amorphous SiO2 with 4.1 OH/nm², reaction O-Si(nPr)(OMe)2* + H2O → O-Si(nPr)(OH)(OMe)* + MeOH (co-reactant's ligand exchange; following O-H* + Si(nPr)(OMe)3 → O-Si(nPr)(OMe)2* + MeOH; the grafted Si is bonded to one O of the surface), 1.45 nm² surface cell
functional: r2SCAN+rVV10
remark: not checked against measurements; one patch of a glass that a learned potential made
adsorption energy before reaction (negative if bound): -0.41 eV
reaction energy (from the separated reactants to the separated products): 0.12 eV
reaction energy (from the separated reactants to the separated products, at the best site found): 0.06 eV
reaction energy (from the separated reactants to the adsorbed products, before desorption): -0.21 eV
desorption energy of the gaseous product: 0.33 eV

mono-Br-terminated Si(100)-(2×1) (one Br bonded to each dimer atom), etch step (*Si)2(*SiBr)SiBr + Br(g) → (*Si)(*SiBr)SiBr2 + *Si• (Br• breaking the Si-Si back bond), 1.18 nm² surface cell
functional: RPBE//r2SCAN+rVV10
remark: not checked against measurements; without the halogen atom's spin-orbit coupling
adsorption energy before reaction (negative if bound): -0.12 eV